Computed values

rhombohedral LiHfSe2 in R-3m / r2SCAN+rVV10 / formation energy per atom -1.45 eV/atom
spinel CoCr2O4 in Fd-3m / derived from harmonic phonons (r2SCAN+U, with PBEsol+U's Born charges) / C_V/V (r2SCAN+U, harmonic, T = 298 K) 2.87 MJ/(m³·K)
LiMg2Sn in Fm-3m / r²SCAN / magnetization M 0.00 Bohr magnetons per atom
rhombohedral TiNbN2 in R-3m / r²SCAN / hyperbolic bandwidth 0.00 eV / C*_ab 12 / perceptual lightness L* 93 / color coordinate a* -3 / CIE 1976 colour parameter b* 11 / lowest plasma energy ħω_p over all polarisations 6.83 eV
rhombohedral Ag3PbSI3 in R3m / HSE06 / theoretical energy gap 1.90 eV
tetragonal CaIr2Ge2 in I4/mmm / r²SCAN / electron-phonon resistivity at 300 K 15.5 μΩ·cm
monoclinic BaAgCuTe2 in P21/c / r2SCAN+rVV10 / atomic volume 27.4 Å³/atom
tetragonal NaGe in P4/mmm / r²SCAN / ω_p,mid/ω_p,max (principal values) 1
orthorhombic Lu2Rh2Pb in Cmmm / PBEsol / mass density 12.04 g/cm3 / DOS at E_F 0.60 per eV per atom
rhombohedral CsBrCl2 in R-3m / r2SCAN+rVV10 / dn_avg/dP 47.98 10⁻³ per GPa / maximum stress-optic coefficient 48.2 per TPa / maximum M_2 (longitudinal acoustic mode) 97.62 10⁻¹⁵ s³/kg / max. Brillouin FOM (n⁷p²/ρv) 1101.4 10⁻⁹ m² s/kg
cubic Pt2GaAl3 in Pn-3m / r2SCAN+rVV10 / theoretical energy gap 0.00 eV
monoclinic Ac4BiSb3O4 in Pm / r2SCAN+rVV10 / atomic volume 25.8 Å³/atom
tetragonal Li5SbSe in P4/mmm / r²SCAN / conduction-band effective mass 0.43 m_0
rhombohedral HBO2 in R3 / r2SCAN+rVV10 / magnetization M 0.00 Bohr magnetons per atom
monoclinic Li2ZnF4 in C2/m / r²SCAN / magnetization M 0.00 Bohr magnetons per atom
tetragonal CuInSi2P4 in I-4 / HSE06 / theoretical minimum direct band gap 1.67 eV